Computed values

At the hybrid DFT (HSE06) level, monoclinic F1 Mg1 O2 Sb1 (P21/m) shows a theoretical smallest valence-to-conduction band gap at the same k-point of 4.769 eV.